{"compound": "dissociative (e,2e) ionization of gas-phase SeH(CF3) to CF3⁺ and neutral SeH", "method": "PBE0-D3(BJ)//ωB97X-D3(BJ)", "remark": "not checked against measurements", "minimum energy thermochemically required for the reaction at 0 K [eV]": 11.72}